Ga$_{3}$InAs$_{3}$Sb in Pmm2, orthorhombic
functional: PET-OMat-S (machine-learned potential)
G$_{H}$: 29.89 GPa
modulus of elasticity (Hill average): 75.07 GPa
polycrystalline Poisson's ratio ν (Hill average): 0.256
empirically estimated Vickers hardness: 4.513 GPa
polycrystalline longitudinal sound velocity: 4.179 km s⁻¹
aggregate shear-wave velocity V$_{S}$: 2.393 km s⁻¹

ordered GeS$_{0.25}$Se$_{0.75}$ in Imma, orthorhombic
functional: DFT-LDA
formation energy from the elements: -0.24 eV per atom